Calculated properties

Within r2SCAN+rVV10, the reaction O-H* + SiHMe3 → O-SiMe3* + H2 (first ligand exchange) on (101) surface of α-cristobalite SiO₂ with 4.9 Q³ silanols per nm² (1.63 nm² surface cell) is found to have a final length of the Si-O bond formed in the reaction of 1.67 Å. The etch step OH(g) → OH (on the site's own Si and its neighbour Si), with the surface's Si-Si parted (the first reaction of OH• near the Si-Si back bond of (*Si)(*SiH)2Si(OH)) on Si(110) with one H bonded to every outermost Si atom (surface unit cell of 1.25 nm²) was studied in r2SCAN+rVV10, where its product-state length of the new Si-O bond equals 1.86 Å.